Computed values

Within optB86b-vdW on r2SCAN geometries, a gallium dopant on a titanium site in tetragonal Ti₂N in P4₂/mnm (rich limits set by the pure elements or spontaneous vacancies, ignoring other compounds) (remark: not checked against measurements) is found to have a solution energy of Ga under Ti-rich conditions, relative to bulk Ga of 3.10 eV and a solution energy of Ga under N-rich conditions, relative to bulk Ga of 0.93 eV. Within PBEsol on r2SCAN geometries, a hafnium dopant on a rhodium site in orthorhombic RhSi in Pnma (remark: not checked against measurements; may not be converged with the cell's size) is found to have a solution energy of Hf relative to bulk Hf and bulk Rh of 1.61 eV.